gas-phase dissociative electron attachment e⁻ + CoCp(vtms) → Co(vtms)⁻ + Cp, vtms: vinyltrimethylsilane by PBE0-D3(BJ)//ωB97X-D3(BJ) (remark: not checked against measurements; a ground state's spin is unsure) -> thermochemical threshold Eth(0 K) 3.40 eV
gas-phase dissociative electron attachment e⁻ + Ge(Me-amd)2 → Ge(Me-amd) + Me-amd⁻, Me-amd: N,N'-dimethylacetamidinato by r²SCAN-D4//ωB97X-D3(BJ) (remark: not checked against measurements) -> thermochemical threshold Eth(0 K) 1.27 eV
gas-phase dissociative electron attachment e⁻ + Hf(NMe2)(OH)3 → Hf(NMe2)(OH)2 + OH⁻ by CCSD(T)//ωB97X-D3(BJ) (remark: not checked against measurements) -> thermochemical threshold Eth(0 K) 3.85 eV
the gas-phase ion-pair formation e⁻ + BCl2(NMe2) → BCl2⁻ + NMe2⁺ (rearranged) + e⁻ by r²SCAN-D4//ωB97X-D3(BJ) (remark: not checked against measurements) -> thermochemical threshold Eth(0 K) 9.86 eV
gas-phase ion-pair formation e⁻ + Sc(OH)(OEt)2 → Sc(OEt)2⁺ + OH⁻ + e⁻ by ωB97M-V//ωB97X-D3(BJ) (remark: not checked against measurements) -> thermochemical threshold Eth(0 K) 9.28 eV
gas-phase ion-pair formation e⁻ + Rh(CO)(NH3) → Rh(NH3)⁻ (as loosely held pieces) + CO⁺ + e⁻ by B2GP-PLYP-D3(BJ)//ωB97X-D3(BJ) (remark: not checked against measurements) -> thermochemical threshold Eth(0 K) 16.61 eV
gas-phase dissociative ionization e⁻ + Cu(nacnac)(PF3) → Cu(PF3) + nacnac⁺ (rearranged) + 2 e⁻, nacnac: N,N'-dimethyl-2,4-pentanediiminato by PBE0-D3(BJ)//ωB97X-D3(BJ) (remark: not checked against measurements) -> thermochemical threshold Eth(0 K) 8.72 eV
gas-phase ion-pair formation e⁻ + AsH(OiPr)2 → AsH(OiPr)⁻ + OiPr⁺ (rearranged) + e⁻ by PBE0-D3(BJ)//ωB97X-D3(BJ) (remark: not checked against measurements) -> thermochemical threshold Eth(0 K) 7.67 eV
gas-phase dissociative electron attachment e⁻ + VCl3(NHtBu) → VCl2(NHtBu)⁻ (rearranged) + Cl by PBE0-D3(BJ)//ωB97X-D3(BJ) (remark: not checked against measurements) -> thermochemical threshold Eth(0 K) 1.49 eV
electron-induced ion-pair dissociation of gaseous SnCl3(NiPr2) into the SnCl3⁻ anion and a rearranged NiPr2⁺ cation by PBE0-D3(BJ)//ωB97X-D3(BJ) (remark: not checked against measurements) -> thermochemical threshold Eth(0 K) 3.03 eV
gas-phase dissociative ionization e⁻ + RhCp(CO)(thf) → RhCp(CO) + THF⁺ + 2 e⁻, thf: tetrahydrofuran by r²SCAN-D4//ωB97X-D3(BJ) (remark: not checked against measurements; a ground state's spin is unsure) -> thermochemical threshold Eth(0 K) 9.98 eV
gas-phase dissociative electron attachment e⁻ + SnCpCl3 → SnCpCl2⁻ + Cl by r²SCAN-D4//ωB97X-D3(BJ) (remark: not checked against measurements) -> thermochemical threshold Eth(0 K) -0.11 eV